First-principles data

Mg3N2 in C2/m, (100) surface by r2SCAN meta-GGA → surface formation energy 1.12 J m-2